First-principles data

HfNbCSn (space group P-3m1), (11-20) surface, 6.5 Å film by r²SCAN+SOC => E_vac − EF 3.74 eV
Hf2RhAu3(110) (space group P4mm, No. 99), 9.8 Å film by HISS => density of states within about 0.2 eV of the Fermi energy 0.315 states/eV per atom
Fe3Sn (space group Pm-3m, No. 221) by PBEsol+SOC => density of states within about 0.2 eV of the Fermi energy 0.941 states/eV per atom, maximum local spin moment 2.229 μB, largest single-atom μ_orb (magnitude) 0.074 μB [lab value: Fe3Sn (D0_19, P63/mmc): ordered moment 2.27 μB (for Fe, 77 K)]
Mn2FeSn(110) (space group F-43m, No. 216), 8.4 Å film by GGA-PBEsol => surface energy 2.12 J/m²
Hf2Sn(001) (space group I4/mmm, No. 139), 14.4 Å film by r²SCAN => E_vac − EF 3.93 eV
CaZnTeO5 (space group C2/c, No. 15) by HISS+SOC => calculated minimum direct band gap 4.874 eV
Ru4CoAl5 (space group P4/mmm), (110) surface, 8.3 Å film by N12 => density of states within about 0.2 eV of the Fermi energy 0.964 states/eV per atom
HfSnPtS6 (space group Cm) by GLLB-SC => calculated E_gap 2.03 eV
Rb2NbO3F, (100) slab, about 10 Å thick, with Cs for the outermost Rb by GGA-PBEsol => electron affinity 3.17 eV
PdCuTe4 (space group P2/m, No. 10) by TASK => density of states within about 0.4 eV of the Fermi energy 0.482 states/eV per atom
Ba2Cu2O3 (space group P-1, No. 2) by HLE16 => calculated E_gap 2.90 eV
Rb2Cu2HfTe4(010) (space group C2/m, No. 12), 8.3 Å film by r²SCAN => surface energy 0.29 J/m²
MgHfPt14 (space group P4/mmm, No. 123), V_Pt (q = 0) defect (site 4 of 5), 32-atom cell, from the pure elements by r²SCAN => E_form 1.25 eV
BaScAuTe3 (space group P21/m, No. 11) by HSEsol => calculated minimum direct band gap 0.821 eV, harmonic mean of the directional hole effective masses 0.321 m_0
Cu2GaAsSe4(100) (space group I-42m, No. 121), 8.5 Å film by r²SCAN => mean nearest-neighbor separation 2.381 Å, vertical distance between the film's topmost and bottommost nuclei 8.305 Å, min. internuclear distance 2.307 Å
Rb2GeClIBr2 (space group Immm, No. 71) by vdW-DF2 => V/N 40.9 Å^3/atom